HSE06+rVV10 on r2SCAN+rVV10 geometries run on isolated Sc atom on defective free-standing ML InSe (one V_Se, upper face) (remark: not checked against measurements) finished: through-sheet diffusion barrier from above, starting at the landing site = 0.79 eV, crossing barrier from the lower face to the upper face, with the landed adatom as initial state = 0.57 eV
PBEsol (partly with r2SCAN force constants) + T-matrix and Boltzmann transport run on beta-Si3N4 (P63/m), Ir on Si's site, charge +1, no free-carrier scattering, averaged over directions (remark: the same calculation in r2SCAN missed its lab check on dopants that give free carriers; the defect's scattering is probably a little low; rough, as it's largely extrapolated to long waves; this method makes the pure crystal's conductivity far too high) finished: lattice thermal conductivity at 300 K for a defect concentration of 1 × 10²¹ cm⁻³ = 12.9 W/(m K)
harmonic transition-state theory on optB88-vdW//rev-vdW-DF2 run on the reaction Ru(acac)2(CO)* → Ru(acac)(CO)* + acac* on Ru(10-15), acac: acetylacetonate (remark: the same calculation in rev-vdW-DF2 missed its lab check on barriers; the barrier may be too low, as DFT didn't follow the whole path) finished: log10(kf/s⁻¹) at 200 °C = 9.3, log10(kf/s⁻¹) at 300 °C = 9.9, log10(kf/s⁻¹) at 400 °C = 10.3, log10 of the reverse reaction rate per site in s⁻¹ at unit coverages and 300 °C = 3.3
r2SCAN+rVV10 run on a (110) superlattice of perovskite BaTiO3 and CaTiO3, 1 and 1 cation planes in turn, stress-free, space group Amm2, pseudocubic axes a ≤ b (remark: this method missed its lab check; functionals give different forms of the perovskite cell; the cell is polar, so this may be a frozen ferroelectric's response) finished: wavenumber of the soft transverse optical phonon polarised along a = 222 cm⁻¹, soft-mode frequency along the b axis = 199 cm⁻¹, soft TO mode frequency for E ∥ c = 228 cm⁻¹, ratio of the soft-mode dielectric strength to the ionic permittivity along a = 0.47, fractional soft-mode contribution to ε_ion along b = 0.56, ratio of the soft-mode dielectric strength to the ionic permittivity along c = 0.78